According to r²SCAN, ScTaNb2C4 (space group P2/m, No. 10) has a ⟨V_Bader⟩(Sc) of 8.6 Å³, a ⟨V_Bader⟩(Ta) of 11.0 Å³, a ⟨V_Bader⟩(Nb) of 10.9 Å³ and a ⟨V_Bader⟩(C) of 12.4 Å³.

According to r2SCAN+U, Ba4U3O10 (space group C2, No. 5) has a ⟨V_Bader⟩(Ba) of 25.9 Å³, a ⟨V_Bader⟩(U) of 16.5 Å³ and a ⟨V_Bader⟩(O) of 16.0 Å³.

According to r²SCAN, Pd3HgH (space group Pm-3m, No. 221) has a ⟨V_Bader⟩(Pd) of 15.4 Å³, a ⟨V_Bader⟩(Hg) of 17.8 Å³ and a ⟨V_Bader⟩(H) of 3.0 Å³.

According to r²SCAN, CaBeNbN3 (space group P21/m) has a ⟨V_Bader⟩(Ca) of 11.9 Å³, a ⟨V_Bader⟩(Be) of 1.4 Å³, a ⟨V_Bader⟩(Nb) of 9.8 Å³ and a ⟨V_Bader⟩(N) of 15.3 Å³.